With PBE, we obtain for Sn-site Ga (Ga_{Sn}) in SnHfSr2O6 (space group I4/m) (substituted fraction x = 1/4) a substitution energy E_sub of 1.61 eV.